First-principles data

RPBE run on Nb3Ni20B6(111) surface (Fm-3m, cubic) finished: ΔE_H (RPBE) = -0.69 eV, *CH3 adsorption energy ΔE from RPBE = 0.50 eV, H adsorption energy minus CH3 adsorption energy (RPBE) = -1.19 eV
r2SCAN run on K3BN2 (P2_1/c, monoclinic) finished: magnetic moment per atom = 0.00 μB/atom